Calculations on the CH3 adlayer on the N-terminated ε-TaN(10-11) surface (surface cell area 1.12 nm²) with rev-vdW-DF2 yield a work function (7.1 per nm²) of 4.57 eV, a mean Bader charge per adsorbate (7.1 per nm²) of -0.48 e, a work function (8.9 per nm²) of 4.07 eV, a mean Bader charge per adsorbate (8.9 per nm²) of -0.33 e, a work function (10.7 per nm²) of 3.54 eV and a mean Bader charge per adsorbate (10.7 per nm²) of -0.24 e. Calculations on a suspended (001)-oriented film, 1.18 nm in thickness, of tetragonal niobium monoarsenide (NbAs) (I4_1md, no. 109) (thickness: 8 atomic layers, termination: asymmetric (Nb on top), adsorbate: O (ordered, top side only), coverage: 8.3 atoms/nm²) with RPBE on rescaled r2SCAN geometries (remark: this method missed its lab check on elements' work functions) yield a work function (mean of the top and bottom faces) of 5.05 eV. Calculations on an Pd(110) substrate with a pseudomorphic Mo coating (1-ML overlayer) with r2SCAN+rVV10 (remark: the program warned about an electronic state; the slab's magnetism may be an artefact) yield a work function of 4.15 eV, a shortest distance from the first layer to substrate Pd of 2.54 Å, a Bader charge per atom of the first layer of 0.62 e, a magnitude of the top layer's Hirshfeld spin moment per atom of 0.05 μB and a top layer's d-band centre relative to the Fermi level of -0.46 eV. With r2SCAN+rVV10, we obtain for the coherent Ni/TiN(100) film-substrate system, with Ni strained to the bare substrate (θ = 2 ML) a work function of 4.45 eV, a shortest distance from the first layer to substrate N of 1.89 Å, a Bader charge per atom of the first layer of -0.07 e, a magnitude of the top layer's Hirshfeld spin moment per atom of 0.98 μB and a top layer's d-band centre relative to the Fermi level of -1.76 eV. With r2SCAN+rVV10, we obtain for pseudomorphic Zn on Ru(0001) (2 monolayers) a work function of 4.61 eV, a shortest distance from the first layer to substrate Ru of 2.66 Å, a Bader charge per atom of the first layer of 0.10 e and a magnitude of the top layer's Hirshfeld spin moment per atom of 0.00 μB. With r2SCAN+rVV10, we obtain for Pb adatom on suspended graphene with a 5-7 tilt grain boundary (misorientation angle 21.8°) (landing site, 96 atoms in the sheet supercell) a work function (on the atom's side) of 3.91 eV. With rev-vdW-DF2, we obtain for Cp/NiSi(111) (Ni/Si-terminated) (surface cell area 1.54 nm²) (remark: the surface itself rearranges) a work function (3.9 per nm²) of 3.69 eV and a mean Bader charge per adsorbate (3.9 per nm²) of -1.45 e. Calculations on a suspended (111)-oriented film, 0.71 nm in thickness, of cubic scandium trialuminide (Al3Sc) (Pm-3m, no. 221) (slab of 3 atomic layers, ordered F adlayer (3.5 atoms/nm²) on the top surface) with DFT-r2SCAN (remark: this method missed its lab check on elements' work functions) yield a work function (mean of the top and bottom faces) of 4.29 eV. Calculations on Sc single atom on freestanding graphene with a V_6 hole (one C6 ring removed) edged by 6 substitutional O atoms (landing site, 66 atoms in the sheet supercell) with r2SCAN+rVV10 yield a work function (on the atom's side) of 3.23 eV. Calculations on an adlayer of Cp on Sc/Si-terminated ScSi(010) (axes c < a < b) (1.16 nm² cell) with rev-vdW-DF2 yield a work function (3.4 per nm²) of 3.81 eV, a mean Bader charge per adsorbate (3.4 per nm²) of -0.68 e, a work function (4.3 per nm²) of 4.35 eV, a mean Bader charge per adsorbate (4.3 per nm²) of -0.66 e, a work function (5.2 per nm²) of 4.53 eV and a mean Bader charge per adsorbate (5.2 per nm²) of -0.62 e. With PBEsol on rescaled r2SCAN geometries, we obtain for a suspended (100)-oriented film, 1.11 nm in thickness, of cubic wolfram (W) (Im-3m, no. 229) (7 ML thick) (remark: this method missed its lab check on elements' work functions; the relaxation wasn't fully converged) a work function of 4.19 eV. With PBEsol on rescaled r2SCAN geometries, we obtain for a free-standing 2.95 nm thick (110) film of RuAl (Pm-3m) (14 atomic layers, with 7.9 H atoms/nm² adsorbed in an ordered layer on the top face) (remark: this method missed its lab check on elements' work functions) a work function (mean of the top and bottom faces) of 4.91 eV. Calculations on C2H5 overlayer on Mo(110) (surface cell area 1.12 nm²) with rev-vdW-DF2 yield a work function (6.2 per nm²) of 3.20 eV, a mean Bader charge per adsorbate (6.2 per nm²) of -0.51 e, a work function (8.0 per nm²) of 3.19 eV, a mean Bader charge per adsorbate (8.0 per nm²) of -0.49 e, a work function (8.9 per nm²) of 3.30 eV and a mean Bader charge per adsorbate (8.9 per nm²) of -0.47 e. Calculations on an adlayer of CuCp on Al-terminated θ-CuAl2(001) (surface cell area 1.83 nm²) with rev-vdW-DF2 (remark: the surface itself rearranges) yield a work function (5.5 per nm²) of 5.15 eV and a mean Bader charge per adsorbate (5.5 per nm²) of -1.37 e. Calculations on the clean Al(110) surface after uptake of 17.8 O atoms/nm² (0.90 nm² surface cell) with rev-vdW-DF2//r2SCAN+rVV10 (remark: a rebuilt layer, which a real surface needn't reach; r2SCAN+rVV10 missed its lab check on level shifts) yield a work function of 4.40 eV and a change in work function from the unmodified surface of 0.14 eV. With rev-vdW-DF2, we obtain for adsorbed CH3CH(CH2)CH3 on the Al/Ir-terminated (110) surface of IrAl (surface cell area 1.02 nm²) a work function (1.0 per nm²) of 4.78 eV, a mean Bader charge per adsorbate (1.0 per nm²) of -0.17 e, a work function (2.0 per nm²) of 4.46 eV, a mean Bader charge per adsorbate (2.0 per nm²) of -0.19 e, a work function (2.9 per nm²) of 4.36 eV and a mean Bader charge per adsorbate (2.9 per nm²) of -0.19 e.